Nb in place of one Ni atom 1.7 Å below the Ni/Si-terminated NiSi(111) surface (axes b < a < c) was studied in rev-vdW-DF2 (remark: metastable, as a structure with a displaced host atom lies lower), where its Nb height above the topmost atoms of the clean surface equals -1.13 Å, its distance of Nb from the ideal lattice position equals 0.63 Å, its r(Nb–nearest Ni) equals 2.53 Å, its r(Nb–nearest Si) equals 2.53 Å, its partial charge on Nb from Bader analysis equals 0.85 e and its max. host atom displacement equals 1.08 Å.

Nb in place of one Ir atom 4.4 Å below the Ir(111) surface was studied in rev-vdW-DF2, where its Nb height above the topmost atoms of the clean surface equals -4.38 Å, its distance of Nb from the ideal lattice position equals 0.01 Å, its r(Nb–nearest Ir) equals 2.71 Å, its partial charge on Nb from Bader analysis equals 1.50 e and its max. host atom displacement equals 0.06 Å.